Computed values

PBE+D3(BJ) run on ordered MgBr1.5I0.5 (#156) finished: lowest zone-centre optic mode frequency (negative when imaginary) = 24.13 cm⁻¹, relative permittivity εr (electronic contribution, averaged over directions) = 3.700
GGA-PBEsol run on SnSi2CGe2 (P3m1) (remark: doubtful: the cell's symmetry or starting geometry may have kept it from a lower structure) finished: lattice parameter a = 3.731 angstrom, c-axis lattice parameter = 9.594 angstrom, ρ = 4.769 g cm⁻³, mean nearest-neighbour (NN) spacing = 2.213 angstrom
HSE run on Sn3WS4Se4, free-standing 2D crystal finished: calculated energy gap = 0.00 eV
GGA-PBEsol run on InZnSiN3 (#9), +2.4% biaxial strain in the (001) plane, other dimensions held finished: mh* (harmonic average over directions) = 0.815 m_e, E_strain = 16.65 meV/atom, average in-plane stress (σxx + σyy)/2 (tensile > 0) = 9.103 GPa
PET-OMat-S (machine-learned potential) run on W6AlSiC4 (#187) finished: G_VRH = 114.6 GPa, E_Hill = 298.3 GPa, elastic modulus C11 = 378.0 GPa, elastic modulus C12 = 152.8 GPa, elastic modulus C13 = 209.2 GPa, elastic modulus C33 = 363.2 GPa
GGA-PBEsol run on Co2NBr (#156) (remark: doubtful) finished: density of states N(E) averaged over approximately EF ± 0.2 eV = 1.023 states/eV per atom, average Fermi velocity = 1.667 10⁵ m/s, spin polarization ratio near the Fermi energy = -17.27 %, largest local magnetic moment (spin contribution) = 1.389 μB
HSE06@PBE run on PbGeSi4N8 (#160) finished: calculated direct band gap = 2.139 eV
DFT-LDA run on ZrPtS4 (#164) (remark: doubtful: the gap is so narrow that the bands may be inverted) finished: mh* (harmonic average over directions) = 0.885 m_e
GGA-PBEsol run on Cr3MnSe4 (#10), +3.6% uniaxial strain along [100], other dimensions held finished: magnetization M = 0.10 μ_B/atom
GGA-PBE run on β-NaS (P63/mmc), +0.5% uniaxial strain along [0001] finished: lowest zone-centre optic mode frequency (negative when imaginary) = 64.01 cm⁻¹
SevenNet-l3i5 (machine-learned potential) run on IrCo2 (#164) finished: elastic modulus C44 = 109.0 GPa, polycrystalline Poisson's ratio ν (Hill average) = 0.318, longitudinal wave velocity of the polycrystalline aggregate = 5.492 km/s, polycrystalline transverse sound velocity = 2.840 km/s, Debye temperature (elastic) = 409.1 K
PET-OMAD-S (machine-learned potential) run on ZrTiMo4N6 (#164), +2.25% biaxial strain in the (0001) plane finished: E_strain = 16.07 meV/atom, average in-plane stress (σxx + σyy)/2 (tensile > 0) = 10.86 GPa